At the revPBE+D3(BJ) level, the neutral zinc vacancy (VZn) (site 1 of 2) in Zn3Cd2MgO6 in C2 (supercell of 36 atoms) shows a net spin moment of the cell of 1.998 μB and a largest spin moment on one atom of 0.318 μB. According to PBEsol, the FeCeSi (100) surface in P4/nmm (thickness t = 4.0 Å) has an ionization energy of 3.27 eV. At the PBEsol level, Pt3Cd in Pm-3m shows a volume of 15.8 Å³/atom. Experiment gives ZnSe (F-43m) a band gap of 2.6 eV (0 K). According to r2SCAN0, ZnSe (zinc(II) selenide) in P6422 has a theoretical widest gap near the Fermi level of 2.632 eV and a theoretical gap between filled and empty levels of 2.632 eV.